Calculated properties

Formula; Symmetry; System; Theory; Remark; Result
SrAu2(SO4)4; Fddd, orthorhombic; -; DFT (r2SCAN); -; "wavenumber ν̃ of the most intense IR line 866 cm-1; band strength A of the most intense IR absorption 4395 km/mol; sum of infrared (IR) band intensities 14666 km/mol; highest polar longitudinal optical phonon frequency 1357 cm-1"
HfTi2Pt4Sb4; I-42m; -; r2SCAN+SOC; The undoped crystal's own electrons and holes change the coefficient by 10 μV/K or more up to 10¹⁹ per cm³ at 900 K, and the second set's often at heavier doping and lower temperature too. Those values hang on the gap, and on giving electrons and holes the same relaxation time. HSE06 gives these bands a gap of 1.36 eV; "intrinsic Seebeck coefficient along the a axis at 600 K 297 μV K⁻¹; intrinsic Seebeck coefficient along the a axis at 900 K 201 μV K⁻¹; Seebeck coefficient along c at zero doping and T = 600 K -294 μV K⁻¹; Seebeck coefficient along c at zero doping and T = 900 K -160 μV K⁻¹"
AgGa5S8; P-42m; -; DFT (r2SCAN); -; "maximum squared thickness-shear coupling factor 0.8 %; maximum clamped-film piezoelectric constant e_31,f 0.13 C/m2; (e_31,f²/ε)_max 0.26 GPa"
YbIn2Se4; Cccm, orthorhombic; -; r2SCAN+SOC; "The undoped crystal's own electrons and holes change the coefficient by 10 μV/K or more up to 10²¹ per cm³ at 300 K, up to 10²¹ at 600 K and up to 10²¹ at 900 K, and the second set's often at heavier doping and lower temperature too. Those values, of which some even have their sign reversed, hang on the overlap, and on giving electrons and holes the same relaxation time. r2SCAN can close a real gap. HSE06 gives these bands a gap of 0.88 eV; The holes are so heavy that they may hop rather than move in bands, which the calculation assumes"; "S (undoped, 300 K) -98 μV K⁻¹; S (undoped, 600 K) -76 μV K⁻¹; S (undoped, 900 K) -75 μV K⁻¹"
Mg3PtAu2; P4/mmm, tetragonal; -; PBEsol+SOC; -; intrinsic resistivity at 300 K 8.6 μΩ·cm
Sr2AgGaF8; C2/m, monoclinic; -; DFT (r2SCAN); -; "ε_inf 2.27; ionic dielectric constant ε_ion 5.63; real part of the refractive index 1.51; n_max − n_min 0.037; normal-incidence reflectivity from ε_∞ 0.041; electronic polarizability 13.1 Å³ per formula unit"
Gd2S3-type Y2O3; Pnma; holes; HSE06+SOC; -; "Seebeck coefficient (1e+18 cm⁻³ doping, 300 K) 712 μV K⁻¹; Seebeck coefficient (1e+19 cm⁻³ doping, 300 K) 515 μV K⁻¹; Seebeck coefficient (1e+20 cm⁻³ doping, 300 K) 321 μV K⁻¹; Seebeck coefficient (1e+21 cm⁻³ doping, 300 K) 145 μV K⁻¹"
kesterite-type Cu2ZnSiSe4; -; CB electrons; r2SCAN+SOC; -; "Seebeck coefficient (1e+18 cm⁻³ doping, 300 K) -241 μV K⁻¹; Seebeck coefficient (1e+19 cm⁻³ doping, 300 K) -88 μV K⁻¹; Seebeck coefficient (1e+20 cm⁻³ doping, 300 K) -35 μV K⁻¹"
CaLa4Si3O13; P63, hexagonal; at 600 kelvin; DFT (r2SCAN); -; "κ_ph ∥ a 1.3 W/(m K); κ_lat (b axis) 1.3 W/(m K); lattice thermal conductivity along the c axis 1.3 W/(m K)"
Ba8Y4CuW3O24; I4/mmm; -; DFT (r2SCAN); "has imaginary modes; without LO-TO splitting"; highest optical phonon frequency at Γ 867 cm-1
thenardite (Na2SO4); -; CB electrons; r2SCAN+SOC; -; "Seebeck coefficient (1e+18 cm⁻³ doping, 900 K) -554 μV K⁻¹; Seebeck coefficient (1e+19 cm⁻³ doping, 900 K) -357 μV K⁻¹; Seebeck coefficient (1e+20 cm⁻³ doping, 900 K) -172 μV K⁻¹"
Ba3Nb2O2(PO4)4; P-1; -; DFT (r2SCAN); -; "E above hull 0.0 meV per atom; atomization energy per atom 6.02 eV per atom; calculated density 4.08 g/cc"
ordered MgTe0.8S0.2; I-4m2, tetragonal; at 300 kelvin; r2SCAN+rVV10; -; "lattice thermal conductivity κ_L 7.6 W/(m K); κ_L (isotopically pure) 7.9 W/(m K); polycrystalline lattice thermal conductivity (100 nm grain size) 3.8 W/(m K); lattice thermal diffusivity α_L 6.1 mm²/s; ρc_v 1.25 MJ/(m³ K); mode-heat-capacity-weighted average anharmonic linewidth as a percentage of frequency 0.92"
Sr3Cu3(PO4)4; P21/c, monoclinic; O 1s photoelectron line; hybrid DFT (HSE06); -; electron binding energy with the valence band edge E_v taken as zero 527.93 eV
Cs2K2TeO5; P42/mnm, tetragonal; -; DFT (r2SCAN); -; "ε_inf 2.93; ionic dielectric constant ε_ion 6.08; real part of the refractive index 1.71; n_max − n_min 0.047; normal-incidence reflectivity from ε_∞ 0.069; electronic polarizability 18.9 Å³ per formula unit"
SrGd2O4; Pnma; -; DFT (r2SCAN); -; "S11 at 0 K 8.60 1/TPa; S22 at 0 K 4.95 1/TPa; S33 at 0 K 5.77 1/TPa; S12 at 0 K -2.00 1/TPa; S13 at 0 K -1.15 1/TPa; S23 at 0 K -1.56 1/TPa"